{"formula": "Br2 Cd1 Cl2 Ga2", "sg": "C2/m, monoclinic", "xc": "HSE06", "calculated VBM–CBM gap [eV]": 3.29}